We ran r2SCAN+rVV10 with HSE06 band edges on NbP(101) (I4_1md) deposited on Sr2PdO3(101) (Immm) (remark: this method failed a lab check: a barrier's change between two metals on one substrate) and found that its Schottky barrier Φn is 0.59 eV and its Schottky barrier Φp is 1.44 eV.
We ran r2SCAN with HSE06 band edges on Ti3Pt on Si(110) (remark: this method failed its lab check) and found that its Schottky barrier Φn is 0.41 eV and its Schottky barrier Φp is 0.71 eV.
When the ZnTe/AlSb0.875P0.125 interface, strained to AlSb (110) is calculated with HSE06 + SOC, the valence-band edge of ZnTe above that of AlSb0.875P0.125 is -0.368 eV, the theoretical energy gap of ZnTe is 1.843 eV and the theoretical energy gap of AlSb0.875P0.125 is 1.416 eV.
When lithium in an interstitial site at the Si(001)/SiO2 interface, abrupt-interface model (1.69×10¹⁴ cm⁻²) is calculated with HSE (remark: energies inside the insulator are largely the cost of charging the slab; a lone dopant may differ; an idealized interface; this method failed its lab check), the interstitial energy in the silicon interior with respect to the main interface site is 0.88 eV and the energy of an interstitial at the interface relative to the main interface site is -0.01 eV.
When Ni2Si on ZnTe(110) is calculated with r²SCAN, the interfacial energy γ is 1.52 J m⁻².
When the ZnAl2O4(100) (Fd-3m)/Ba2SnO4(001) (I4/mmm) interface is calculated with r2SCAN+rVV10, the work of separation W_sep is 1.71 J m⁻², the minimum interfacial distance is 1.76 Å and the interface dipole Δ is 2.99 eV.
When the Cd0.3125Mg0.6875S0.1875Se0.8125/Hg0.4375Zn0.5625Se0.8125Te0.1875 interface, strained to InP (001) is calculated with HSE06 + SOC, the conduction-band edge of Hg0.4375Zn0.5625Se0.8125Te0.1875 above that of Cd0.3125Mg0.6875S0.1875Se0.8125 is -0.934 eV, the valence-band edge of Cd0.3125Mg0.6875S0.1875Se0.8125 above that of Hg0.4375Zn0.5625Se0.8125Te0.1875 is -1.010 eV, the theoretical energy gap of Cd0.3125Mg0.6875S0.1875Se0.8125 is 2.789 eV and the theoretical energy gap of Hg0.4375Zn0.5625Se0.8125Te0.1875 is 0.844 eV.
When RuAl(110) on ZrO2(101) (tetragonal zirconia structure) is calculated with r2SCAN+rVV10 with HSE06 band edges, the Schottky barrier Φn is 1.81 eV.
We ran HSE06 + SOC on the Al0.6875In0.3125N/GaN interface, strained to GaN (10−10) and found that its conduction-band edge of GaN above that of Al0.6875In0.3125N is 0.171 eV and its theoretical energy gap of GaN is 3.222 eV.
When a ScAg/ZnO(10-10) stack is calculated with r2SCAN with HSE06 band edges (remark: this method failed its lab check), the Schottky barrier Φn is -0.19 eV and the Schottky barrier Φp is 2.69 eV.
When Co_Ti substitutional defect at the interface between Ti5Si3(0001) and Si(111) (1.95×10¹⁴ cm⁻²) is calculated with HSE (remark: another sort of site lies lower; a nearly equal site gives another shift; an idealized interface; the same calculation in r2SCAN failed its lab check), the Schottky barrier height for electrons is 0.57 eV and the Schottky barrier height to p-type material, φBp is 0.59 eV.
When the ZnAl2O4(001)/Zn(0001) interface is calculated with r2SCAN+rVV10 (remark: this method failed a lab check: a work of adhesion's change between two substrates), the work of separation W_sep is 0.52 J m⁻², the work of adhesion Wad (at most 2γ_metal) is 0.52 J m⁻² and the angle of contact is 95 deg.